At the GGA-PBEsol level, Pb substituting for Nb in NbS (space group P3m1) (1 in 18) shows a substitution energy of 4.14 eV.
At the SevenNet-0 (machine-learned potential) level, Br substituting for Te (site 2 of 7) in Ge2Sb4SeTe7 (space group Pm) (1 in 14) (remark: doubtful: it includes the strain energy of another functional's geometry) shows a substitution energy of -0.62 eV.
At the GGA-PBEsol level, a tungsten-for-vanadium substitution in VFeO$_4$ (space group I$\bar{4}$m2) (1/4 substitution) shows a substitution energy of 0.83 eV.
According to SOGGA, a lithium-for-gallium substitution (10-fold site) in Ga$_6$Zn$_2$Ba (space group P4/mmm) (1/24 substitution) (remark: doubtful: it includes the strain energy of another functional's geometry) has a substitution energy of -0.69 eV.
According to r²SCAN, Sb substituting for Ge in Zr2TiGeO8 (space group P2) (1 in 4) (remark: doubtful: two programs disagree under PBEsol) has a substitution energy of 1.66 eV.
According to HSE, a carbon-for-arsenic substitution (site 1 of 4) in ordered Ga$_{0.875}$Al$_{0.125}$As (space group Cmm2) (1/16 substitution) (remark: doubtful) has a substitution energy of 3.14 eV.
According to r²SCAN, a ruthenium-for-rhodium substitution in Cu$_5$Pd$_2$Rh (space group Fmmm) (1/4 substitution) has a substitution energy of 0.89 eV.
According to rev-vdW-DF2, a thallium-for-mercury substitution in HgO (space group P3$_2$21) (1/12 substitution) (remark: doubtful: it includes the strain energy of another functional's geometry) has a substitution energy of -0.50 eV.